Simulation summary

r2SCAN meta-GGA run on SnC4Si7 in No. 8 (remark: doubtful: it includes the strain energy of another functional's geometry) finished: formation energy = 0.37 eV/atom
GGA-PBEsol run on Ca2N in No. 166, O substituting for N (O_N), substitution level 1/16 finished: density of states within about 0.4 eV of the Fermi level = 0.316 states/eV per atom
MS-B86bl run on Ca2Pt7GaSi3 in I-4m2, Bi substituting for Si (5-fold site), 1 in 6 (remark: doubtful: it includes the strain energy of another functional's geometry) finished: substitution energy = 2.55 eV
TASK run on W2Ti in No. 139, (101) surface plane, 11.9 Å thick film finished: work function = 3.48 eV